{"compound": "KGaSi", "space_group": "P-6m2", "method": "r²SCAN", "energy offset between the first and second valence bands [eV]": 0.00}
{"compound": "Ag₆SeSCl₂", "space_group": "P1, triclinic", "method": "r²SCAN", "energy offset between the first and second valence bands [eV]": 0.29}
{"compound": "ZnIn₂SnSb₄", "space_group": "I4̄2m, tetragonal", "method": "r2SCAN+rVV10", "energy offset between the first and second valence bands [eV]": 0.00}
{"compound": "K3At2Cl", "space_group": "P-3m1", "method": "r2SCAN+rVV10", "energy offset between the first and second valence bands [eV]": 0.00}
{"compound": "CsSbBrF₃", "space_group": "P1̄, triclinic", "method": "r²SCAN", "energy offset between the first and second valence bands [eV]": 0.10}
{"compound": "RbSrI₂Br", "space_group": "P4/mmm, tetragonal", "method": "r2SCAN+rVV10", "energy offset between the first and second valence bands [eV]": 0.06}
{"compound": "Rb₄Cd₂PbGe", "space_group": "Amm2, orthorhombic", "method": "r²SCAN", "energy offset between the first and second valence bands [eV]": 0.46}
{"compound": "Ca₃UO₆", "space_group": "P2₁/c, monoclinic", "method": "r²SCAN", "energy offset between the first and second valence bands [eV]": 0.02}